Calculated properties

We ran r²SCAN+SOC on the Au$_6$CuAl$_2$ (001) surface [#69] (thickness t = 18.6 Å) and found that its work function φ is 4.8 eV. We ran DFT-r2SCAN on a neutral Al vacancy (11-fold site) in Cu9Al4 [P-43m] (52-atom cell) and found that its DOS within ~0.4 eV of E$_F$ is 0.229 states/eV per atom. We ran MS-PBEl on the MoSi$_3$C$_4$ (010) surface [#8] (thickness t = 4.6 Å) and found that its work function φ is 4.6 eV. We ran DFT-PBEsol on a neutral vacancy on the titanium sublattice (14-fold site) in Ti$_7$Al$_6$ [#166] (52 atoms per supercell) and found that its DOS within ~0.4 eV of E$_F$ is 0.887 states/eV per atom. When the (11-20) surface of TaAlN2 [P3m1] (6.2 Å film) is calculated with TASK, the electron affinity (EA) is 2.2 eV. We ran DFT-PBEsol on LaZrPd$_6$ [#123] and found that its DOS within ~0.4 eV of E$_F$ is 0.219 states/eV per atom. When CsRbSrSn$_2$S$_4$ [#8] is calculated with LAK, the theoretical band-gap energy is 1.2 eV. We ran EAM (force field) on the (110) surface of Ag3Cu7 [P4/mmm] (4.0 Å film) and found that its surface energy is 1.2 J/m^2. We ran DFT-HSE06 on Ag$_9$GaSn$_{17}$ [#107] and found that its DOS within ~0.4 eV of E$_F$ is 0.339 states/eV per atom. When Ta$_4$Co$_3$Ru$_5$Al$_4$ [#215] is calculated with DFT-PBEsol, the density is 11.35 g/cm^3, the average nearest-neighbor distance is 2.609 Å, the a-axis lattice constant is 6.051 Å, the average distance from Co to its 8 nearest neighbors is 2.613 Å and the average distance from Ru to its 8 nearest neighbors is 2.624 Å. We ran DFT-r2SCAN on Hf$_4$Ta$_4$Ga$_3$Si [#3] and found that its average distance from Ga to its 10 nearest neighbors is 2.721 Å and its average distance from Si to its 10 nearest neighbors is 2.697 Å. We ran OFR2 on CsKNaUCl$_6$ [#216] and found that its formation energy is -2.0 eV/atom. We ran r²SCAN+SOC on Pd$_5$CdP [#123] and found that its DOS within ~0.4 eV of E$_F$ is 0.374 states/eV per atom. We ran DFT-r2SCAN on the RuCo$_4$Ni$_2$ (100) surface [#107] (thickness t = 5.0 Å) (remark: doubtful: the cells may differ in a second way, such as a distortion that only some of them made, so their differences needn't come from the stated change) and found that its surface energy is 2.4 J/m^2. We ran DFT-r2SCAN on the LuIrAl (10$\bar{1}$0) surface [#189] (thickness t = 12.0 Å) and found that its DOS within ~0.2 eV of E$_F$ is 0.684 states/eV per atom. When a neutral rhodium-on-indium antisite in Nb$_2$Rh$_2$InSb [#122] (24-site supercell, all Δμ = 0 relative to the elemental phases) is calculated with DFT-r2SCAN, the defect formation enthalpy ΔH$_f$ is 2.7 eV. When tellurium-site iodine in ScTeS [#63] (1/12 substitution) is calculated with DFT-PBEsol, the DOS within ~0.4 eV of E$_F$ is 0.334 states/eV per atom. When the MgHgZnS$_3$ (010) surface [#44] (thickness t = 8.0 Å) is calculated with DFT-r2SCAN, the theoretical band-gap energy is 1.9 eV. We ran PBEsol+DMFT on the Nb$_2$CrMn (110) surface [#225] (thickness t = 6.5 Å) and found that its theoretical band-gap energy is 0.0 eV. When YbAu$_2$Si$_2$ [#139] is calculated with DFT-PBEsol (remark: doubtful), the DOS within ~0.2 eV of E$_F$ is 1.030 states/eV per atom. When the KZnSb (11$\bar{2}$0) surface [#194] (thickness t = 4.5 Å) is calculated with DFT-r2SCAN, the theoretical lowest direct band-gap energy E$_{dir}$ is 1.751 eV. We ran r²SCAN+rVV10 on the NaMgCuF$_6$ (11$\bar{2}$0) surface [#149] (thickness t = 7.7 Å) (remark: doubtful: the run may have ended in a false, metastable or unconverged electronic or spin state) and found that its total magnetic moment per atom is 0.1 Bohr magnetons per atom. We ran SevenNet-0 (machine-learned potential) on the (11-20) surface of Nb2CN [P63/mmc] (4.7 Å film) and found that its surface energy is 2.0 J/m^2. When Ga$_2$SnBi$_2$ [#139] is calculated with DFT-r2SCAN (remark: without LO-TO splitting), the top zone-centre optical mode is 157 cm⁻¹. When a neutral Bi-on-Zr antisite in ZrBi [P213] (32-atom cell) is calculated with DFT-r2SCAN, the DOS within ~0.4 eV of E$_F$ is 0.481 states/eV per atom. When a sheet of NiO2 [R-3m] (2 layers) is calculated with PBEsol+DMFT, the highest long-lived on-site d-electron moment in the paramagnetic (PM) phase is 0.000 μB and the maximum instantaneous local moment of a d shell is 1.191 μB. When the Sr$_6$Sb$_3$O$_2$ (101) surface [#139] (thickness t = 9.7 Å) is calculated with AM05 (remark: doubtful: it includes the strain energy of another functional's geometry), the surface energy is 0.6 J/m^2. We ran DFT (LDA) on Co$_3$Pt$_3$Ni$_2$ [#71] and found that its total magnetic moment per atom is 1.0 Bohr magnetons per atom. When the YGa$_3$ (10$\bar{1}$1) surface [#166] (thickness t = 10.4 Å) is calculated with DFT-r2SCAN, the surface energy is 1.0 J/m^2. We ran HISS on HfZr$_2$Co$_3$ [#164] and found that its theoretical band-gap energy is 0.0 eV. We ran HSE12 on a neutral vacancy on the platinum sublattice in MgPtCu$_4$ [#216] (24 atoms per supercell) and found that its DOS within ~0.4 eV of E$_F$ is 0.272 states/eV per atom. When a neutral aluminum interstitial in Sc$_3$ZnAl$_3$Ge$_2$ [#157] (27 atoms per supercell) is calculated with DFT-HSE06, the DOS within ~0.4 eV of E$_F$ is 0.353 states/eV per atom.